Computed values

formula  space group  theory  RPBE ΔΔE_ads (H − OH) [eV]
Zr2Al3  Fdd2, No. 43  RPBE  1.07